According to r2SCAN, MnNi5Ga4 [#123] (under 10 GPa pressure) has a density of states within about 0.2 eV of the Fermi level of 0.469 states/eV per atom, a spin polarisation near the Fermi level of -14.63 % and a largest spin moment on one atom of 3.747 μB.
According to mBEEF, MgCuAgZn6 [Cm] has a density of states within about 0.2 eV of the Fermi level of 0.246 states/eV per atom.
According to LAK, HfIr5Sn4 [#123] (remark: doubtful) has a density of states within about 0.2 eV of the Fermi level of 0.532 states/eV per atom.
According to PBEsol, Sc2TiZnN [#123] (-4.5% uniaxial deformation along [001], cell otherwise fixed) has a density of states within about 0.2 eV of the Fermi level of 0.612 states/eV per atom, an energy relative to the unstrained cell of 33.97 meV/atom and a uniaxial stress, positive in tension of -16.19 GPa.